1. WSe2O in P4/mmm: PET-OMAD-S (machine-learned potential) (remark: doubtful: the cell and its end members may not have kept one structure) alloy formation enthalpy from the Pm-3m parent compounds WO3 and WSe3 -51.32 meV/atom